First-principles data

| Crystal | Space group | System | Theory | Remark | Result |
|---|---|---|---|---|---|
| B-Ta2O5 | C2/c | substitutional platinum on the tantalum site (PtTa) | DD-RSH-CAM | - | minimum Pt–O interatomic distance in charge state -4 1.95 Å; Δr(Pt) from the lattice site, q = -4 1.01 Å; minimum Pt–O interatomic distance in charge state -5 1.94 Å; Δr(Pt) from the lattice site, q = -5 1.20 Å |
| tetragonal BaTiO3 | P4mm | substitutional platinum on the titanium site (PtTi) | r2SCAN | the perfect host is probably unstable at 0 K | minimum Pt–O interatomic distance in charge state 0 2.02 Å; Δr(Pt) from the lattice site, q = 0 0.14 Å; minimum Pt–O interatomic distance in charge state -1 2.04 Å; Δr(Pt) from the lattice site, q = -1 0.11 Å; minimum Pt–O interatomic distance in charge state -2 2.03 Å; Δr(Pt) from the lattice site, q = -2 0.12 Å |
| cubic La2O3 | Ia-3 | interstitial Pt | DD-RSH-CAM | - | minimum Pt–O interatomic distance in charge state +5 1.96 Å; minimum Pt–O interatomic distance in charge state +4 2.04 Å; minimum Pt–O interatomic distance in charge state +2 2.06 Å; minimum Pt–O interatomic distance in charge state 0 1.99 Å |
| ferroelectric LiTaO3 | R3c | substitutional platinum on the lithium site (PtLi) | DD-RSH-CAM | - | minimum Pt–O interatomic distance in charge state +6 1.94 Å; Δr(Pt) from the lattice site, q = +6 0.39 Å; minimum Pt–O interatomic distance in charge state +5 1.94 Å; Δr(Pt) from the lattice site, q = +5 0.36 Å; minimum Pt–O interatomic distance in charge state +4 1.95 Å; Δr(Pt) from the lattice site, q = +4 0.34 Å |
| ordered Hf0.5Zr0.5O2 | P21 | substitutional platinum on the hafnium site (PtHf), an ordered alloy | HSE06 | - | minimum Pt–O interatomic distance in charge state +2 1.86 Å; Δr(Pt) from the lattice site, q = +2 0.37 Å; minimum Pt–O interatomic distance in charge state +1 1.92 Å; Δr(Pt) from the lattice site, q = +1 0.35 Å; minimum Pt–O interatomic distance in charge state 0 1.98 Å; Δr(Pt) from the lattice site, q = 0 0.35 Å |